Hg2CdSeTe2 (I-4m2, no. 119) was studied in PBEsol, where its calculated energy band gap equals 0.0 eV.
Within HSE06@PBE, Mg3Hg3S5Se (P3m1, no. 156) is found to have a calculated energy band gap of 1.0 eV.